With HISS, we obtain for the F-decorated V_O near the interface between the (001) face of monoclinic HfO2 and amorphous SiO2 (interface 1, 5.9 Å deep in the monoclinic HfO2) (remark: one site in one model; the same calculation in HSE06 missed its lab check) a trap energy above the monoclinic HfO2 valence band, +1/0 transition of 6.20 eV and a trap energy above the monoclinic HfO2 valence band, 0/-1 transition of 6.36 eV.